Calculated properties

chlorine-terminated silicon (100)-(2×1) with one chlorine atom at each end of every dimer, band of the Si-Cl stretch of Cl bonded to Si (mixed with the motion of the slab's own bonds; the lower in wavenumber of 2 such; 7 modes per cell), 1.2 nm² cell; r²SCAN+rVV10; mean harmonic wavenumber weighted by IR intensity: 549 cm⁻¹
beta-N4Si3, titanium-hydrogen pair (Ti_Si–H_i), charge -1, Cs symmetry, local vibrational mode: the 3rd highest of 8; DFT (r2SCAN); harmonic wavenumber ν̃: 1378 cm⁻¹; harmonic vibrational frequency with one ¹⁴N atom 2.12 Å from the defect's H replaced by ¹⁵N: 1376 cm⁻¹
amorphous SiO2 with 4.1 Si-CH3 per nm², band of the C-H stretch of CH3 bonded to Si (one mode per cell), 1.5 nm² cell; DFT (PBEsol) (remark: such values missed their lab check in r2SCAN+rVV10; one small patch, and a learned potential made the glass); band position (harmonic approximation): 3154 cm⁻¹